Formula, Space group, Case, Functional, Remark, "Average residual resistivity per at.% over crystal directions, dilute limit [μΩ cm per at.%]", Dilute-limit defect resistivity per at.% for current along a [μΩ cm per at.%], b-axis residual resistivity per atomic percent in the dilute limit [μΩ cm per at.%], "Residual resistivity increase per at.% of defects along [001], dilute limit [μΩ cm per at.%]"
zirconium disilicide, "Cmcm, orthorhombic", "F substituting for Si in an off-center position, Si 4c site with nearest-neighbor Si at 2.39 Å", r2SCAN + defect scattering theory, not checked against measurements; another form has nearly the same energy, 45.6, 35.5, 70.5, 30.9